Crystal; System; Method; Remark; Result
CH4 on Ru(10-15); -; detailed balance with unit sticking on optB88-vdW//rev-vdW-DF2; the same calculation in rev-vdW-DF2 missed its lab check on binding energies; "log10 of the desorption rate constant in s⁻¹ (200 °C) 10.8; log10 of the desorption rate constant in s⁻¹ (300 °C) 11.2; log10 of the desorption rate constant in s⁻¹ (400 °C) 11.5"
hydroxylated α-Al2O3(0001), with 15.3 bridging OH per nm²; "F atom (bonded to Ga; accepting an H bond from O; one of 3 alike) of intact adsorbed GaF3, coverage 0.73 per nm²"; r2SCAN on r2SCAN+rVV10 geometries; -; "Bader charge of F (ground state) -0.74 e; Bader charge of F (with the core hole, counting its charge) 0.03 e; adsorbate's gain of Bader electrons with the core hole (which overstates the charge transfer) 0.15; range of the initial-state F 1s shifts over the like atoms (highest less lowest) 0.41 eV"